{"compound": "Na2Mn2VSe6", "space_group": "C2/m", "method": "DFT-r2SCAN", "electrons per atom (filled shells, Mn 3d)": 5.3, "band centre from the Fermi level (filled shells, Mn 3d) [eV]": -3.61, "electrons per atom (filled shells, V 3d)": 3.7, "band centre from the Fermi level (filled shells, V 3d) [eV]": -1.54, "electrons per atom (filled shells, Se 4p)": 4.8, "band centre from the Fermi level (filled shells, Se 4p) [eV]": -2.95}
{"compound": "monoclinic KAcTiS4", "space_group": "P2_1/m", "method": "r2SCAN+rVV10", "energy of formation [eV per atom]": -1.9}
{"compound": "monoclinic Y6SiTe3Se2", "space_group": "C2/m", "method": "r2SCAN+rVV10", "volume [Å³ per atom]": 27}
{"compound": "orthorhombic C9H14Cl3HgN", "space_group": "Ama2", "method": "r2SCAN+rVV10", "nearest neighbours (H–C) [Å]": 1.08, "nearest neighbours (C–C) [Å]": 1.39, "nearest neighbours (N–C) [Å]": 1.49, "nearest neighbours (Hg–Cl) [Å]": 2.41}
{"compound": "Mo3Te4", "space_group": "R-3", "method": "DFT-r2SCAN", "field gradient Vzz (Mo) [×10²¹ V/m²]": 2.70, "field gradient's asymmetry (Mo)": 0.26, "quadrupole coupling size (Mo) [MHz]": 1.44, "highest NQR line (Mo) [MHz]": 0.425}
{"compound": "tetragonal LaMnFeC2", "space_group": "I-4m2", "method": "DFT-r2SCAN", "electrons per atom (filled shells, La 5d)": 2.0, "electrons per atom (filled shells, La 4f)": 0.2, "band centre from the Fermi level (filled shells, La 4f) [eV]": -2.09, "electrons per atom (filled shells, Mn 3d)": 5.7, "band centre from the Fermi level (filled shells, Mn 3d) [eV]": -3.11, "electrons per atom (filled shells, Fe 3d)": 6.7}
{"compound": "monoclinic Ba2PuPoO6", "space_group": "C2/m", "method": "DFT-r2SCAN", "electron mass (at 14° from the normal to the bc plane) [m_e]": 1.7, "electron mass (at 14° from c) [m_e]": 5.2, "electron mass (along b) [m_e]": 5.5}
{"compound": "Mn3In4Cl10", "space_group": "I4/mmm", "method": "r2SCAN+U+rVV10 shifted to the HSE06 gap", "onset of direct absorption at 1 per μm [eV]": 4.03, "computed onset above band gap [eV]": 0.02, "onset of direct absorption at 10 per μm [eV]": 4.42, "direct absorption at 589 nm [per μm]": 0.00, "efficiency of an ideal solar cell 0.5 μm thick by direct absorption [%]": 0.0}
{"compound": "rhombohedral ScPd3Au3", "space_group": "R-3", "method": "DFT-r2SCAN", "reflectance (450 nm) [%]": 54, "reflectance (550 nm) [%]": 55, "reflectance (633 nm) [%]": 57, "reflectance (650 nm) [%]": 57}
{"compound": "Y2Ni9Al", "space_group": "Cmmm", "method": "DFT-r2SCAN", "volume [Å³ per atom]": 14}
{"compound": "EuPd2As2", "space_group": "I4/mmm", "method": "DFT-r2SCAN", "mean Bader charge (Eu) [e]": 1.42, "mean Bader charge (Pd) [e]": -0.31, "mean Bader charge (As) [e]": -0.40}
{"compound": "monoclinic La2YGe2", "space_group": "C2/m", "method": "DFT-r2SCAN", "nearest neighbours (Ge–Ge) [Å]": 2.64, "nearest neighbours (Y–Ge) [Å]": 2.90, "nearest neighbours (La–Ge) [Å]": 3.20}
{"compound": "orthorhombic Pd3GaBi2", "space_group": "Cmc2_1", "method": "DFT-r2SCAN", "colour CIELAB (L*)": 82, "colour CIELAB (a*)": 1, "colour CIELAB (b*)": 3, "colour CIELAB (C*)": 4}
{"compound": "orthorhombic CaCuZn3", "space_group": "Cmcm", "method": "DFT-r2SCAN", "colour CIELAB (L*)": 83, "colour CIELAB (a*)": 4, "colour CIELAB (b*)": -1, "colour CIELAB (C*)": 4}
{"compound": "Ag2TeSe3", "space_group": "Immm", "method": "DFT-r2SCAN", "mean Bader basin volume (Ag) [Å³]": 19.1, "mean Bader basin volume (Te) [Å³]": 23.5, "mean Bader basin volume (Se) [Å³]": 24.9}
{"compound": "monoclinic Ca4PbS5", "space_group": "C2/m", "method": "r2SCAN shifted to the HSE06 gap", "onset of direct absorption at 1 per μm [eV]": 3.97, "computed onset above band gap [eV]": 0.71, "onset of direct absorption at 10 per μm [eV]": 4.32, "direct absorption at 589 nm [per μm]": 0.00, "efficiency of an ideal solar cell 0.5 μm thick by direct absorption [%]": 0.4}
{"compound": "Zr2Pd3Pt4", "space_group": "C2/m", "method": "DFT-r2SCAN", "absorption of a small sphere in water (400 to 700 nm) [μm²/μm³]": 11, "absorption of a small sphere in water (700 to 1350 nm) [μm²/μm³]": 3.8}
{"compound": "La2Au6Ga3", "space_group": "R-3c", "method": "DFT-r2SCAN", "mean Bader charge (La) [e]": 1.71, "mean Bader charge (Au) [e]": -0.79, "mean Bader charge (Ga) [e]": 0.44}
{"compound": "rhombohedral CsRbTc2O8", "space_group": "R-3m", "method": "DFT-HSE06", "computed band gap [eV]": 5.1}
{"compound": "Y2ScIn3", "space_group": "P4/mmm", "method": "DFT-r2SCAN", "colour CIELAB (L*)": 80, "colour CIELAB (a*)": 1, "colour CIELAB (b*)": -1, "colour CIELAB (C*)": 1}
{"compound": "tetragonal RuPt", "space_group": "P4/nmm", "method": "DFT-r2SCAN", "elastic constant (C11) [GPa]": 594, "elastic constant (C12) [GPa]": 114, "elastic constant (C13) [GPa]": 203, "elastic constant (C33) [GPa]": 457, "elastic constant (C44) [GPa]": 130, "elastic constant (C66) [GPa]": 119}
{"compound": "cubic Ca3Pd6Ga2", "space_group": "Im-3m", "method": "DFT-r2SCAN", "unscreened plasma energy of free electrons [eV]": 3.92, "lowest plasmon [eV]": 10.53, "plasmonic quality −ε1/ε2 at 633 nm": 0.30, "sunlight absorbed by an opaque piece [%]": 41, "daylight through a 10 nm film [%]": 36, "mean interband ε2 from 800 to 2500 nm": 27}
{"compound": "Tl3Mn2PaS6", "space_group": "C2/m", "method": "DFT-HSE06", "computed least direct gap [eV]": 1.89, "computed band gap with spin-orbit coupling [eV]": 1.75}
{"compound": "monoclinic Sc3Ta2NbC6", "space_group": "C2/m", "method": "DFT-r2SCAN", "interband ε2 (3 eV)": 9.7, "interband ε2 (5 eV)": 9.9}
{"compound": "K2(HCO3)F·H2O", "space_group": "P21/m", "method": "r2SCAN with spin–orbit coupling", "valence spin splitting [meV]": 0.00, "valence spin splitting coefficient α [eV Å]": 0.00, "conduction spin splitting [meV]": 0.00, "conduction spin splitting coefficient α [eV Å]": 0.00}
{"compound": "hexagonal La3Mg3PdIn2", "space_group": "P-62m", "method": "DFT-r2SCAN", "permittivity at 633 nm (ε1)": -4.3, "permittivity at 633 nm (ε2)": 21}
{"compound": "cubic Cs2NiCdH6", "space_group": "Fm-3m", "method": "DFT-r2SCAN", "distance to the next valence band [eV]": 1.34}
{"compound": "rhombohedral CuNbO3", "space_group": "R-3c", "method": "DFT-r2SCAN", "bulk over shear modulus": 3.78, "longitudinal sound speed [km/s]": 7.09, "transverse sound speed [km/s]": 3.13, "mean sound speed [km/s]": 3.54, "Debye temperature [K]": 473, "minimum lattice thermal conductivity [W/(m K)]": 1.5}
{"compound": "tetragonal ZnGa2Sn2", "space_group": "P4/mbm", "method": "DFT-r2SCAN", "nearest neighbours (Ga–Ga) [Å]": 2.49, "nearest neighbours (Zn–Ga) [Å]": 2.50, "nearest neighbours (Ga–Sn) [Å]": 2.84}
{"compound": "tetragonal GdZrSb", "space_group": "I4/mmm", "method": "r2SCAN+rVV10", "interband ε2 (0.5 eV)": 35, "interband ε2 (0.75 eV)": 32, "interband ε2 (1 eV)": 23, "interband ε2 (1.25 eV)": 21, "interband ε2 (1.5 eV)": 17, "interband ε2 (2 eV)": 13}
{"compound": "tetragonal NH4Br", "method": "r2SCAN+rVV10", "distance to the next valence band [eV]": 0.00}
{"compound": "tetragonal Co3PdPt12", "space_group": "P4/mmm", "method": "DFT-r2SCAN", "mean Bader charge (Co) [e]": 0.79, "mean Bader charge (Pd) [e]": 0.16, "mean Bader charge (Pt) [e]": -0.21}